Computed values

NiCu (Pm-3m) was studied in r2SCAN (remark: without LO-TO splitting), where its highest zone-center phonon equals 273 cm-1. PbCd5S6 (R3) (on the lattice of PbCd5Se6) was studied in r2SCAN (remark: without LO-TO splitting), where its highest zone-center phonon equals 255 cm-1. MgYScNi2 (I-4m2) was studied in HSE06 (remark: without LO-TO splitting), where its highest zone-center phonon equals 338 cm-1. YFeAl2 (Cmcm) was studied in PBEsol (remark: without LO-TO splitting), where its highest zone-center phonon equals 338 cm-1. Be2PAt (I-42d) was studied in PET-MAD-S 1.6+D3(BJ) (machine-learned potential) (remark: without LO-TO splitting), where its highest zone-center phonon equals 672 cm-1. Within MACE-MPA-0 (machine-learned potential), CrAu5 (P2/m) (remark: not the ground state; without LO-TO splitting) is found to have a highest zone-center phonon of 167 cm-1. Pb2HfOS3 (Immm) was studied in HSE06 (remark: without LO-TO splitting), where its highest zone-center phonon equals 487 cm-1. Within PBEsol, RbLi2SbBr6 (R-3) (remark: without LO-TO splitting) is found to have a highest zone-center phonon of 269 cm-1.